- trigonal MgHg5Te6 (space group No. 156), uniaxial strain ε = +1% along [11-20]: PBEsol+D3(BJ) strain energy 0.471 meV atom⁻¹, σ_uniaxial (tensile > 0) 0.423 GPa
- MgSc2HfO6 (space group R3): r2SCAN cell parameter a 5.311 Å, cell parameter along the c axis 14.21 Å, crystal density 5.579 g/cm3, mean nearest-neighbour distance 2.048 Å